DFT results

r²SCAN+rVV10 predicts that AlRb₂CsAs₂ (Ibam) has a nearest neighbours (Al–As) of 2.55 Å, a nearest neighbours (Rb–As) of 3.38 Å and a nearest neighbours (Cs–Cs) of 3.42 Å.
r²SCAN+rVV10 predicts that MgLa₂N₂I₂ (I4/mmm) has a nearest neighbours (Mg–N) of 2.09 Å, a nearest neighbours (La–N) of 2.59 Å and a nearest neighbours (Mg–I) of 3.32 Å.
r²SCAN gives GaPt₁₄Fe (Amm2) a nearest neighbours (Pt–Ga) of 2.62 Å, a nearest neighbours (Fe–Pt) of 2.63 Å and a nearest neighbours (Pt–Pt) of 2.72 Å.
r²SCAN predicts that BeHgO₂ (I4̄2d) has a nearest neighbours (Be–O) of 1.66 Å and a nearest neighbours (Hg–O) of 2.29 Å.